DFT results

triclinic ordered In<sub>0.5</sub>Al<sub>0.5</sub>Se in #2, (010) facet, t<sub>film</sub> = 5.0 Å by DFT (PBEsol) → CBM depth below vacuum 3.69 eV
rhombohedral Ti<sub>3</sub>InN in #166, W<sub>Ti</sub> defect, site fraction 1/21 by DFT (PBEsol) → lattice parameter a 5.844 Å, c-axis length 7.202 Å, ⟨d⟩ from the doped site to its 2 NNs 2.087 Å, change in cell volume per atom 0.144 %